DFT results

TaW$_2$Mo$_4$ in I4mm, No. 107, (110)-oriented surface, 6.7 Å thick film by PET-MAD-S 1.6 (machine-learned potential) → surface formation energy 3.13 J/m²